First-principles data

formula  space group  functional  result
monoclinic silver(I) tellurate (Ag2TeO4)  C2/m  r2SCAN  modulus of rigidity (G) 29.8 GPa; elastic modulus 81.7 GPa; lateral contraction ratio ν 0.37; crystal density 7.16 g/cm3; modulus of hydrostatic compression 99.6 GPa; elastic anisotropy index Aᵁ 4.9
monoclinic BiCm3O3  C2/m  r2SCAN  average volume per atom 20.5 Å^3/atom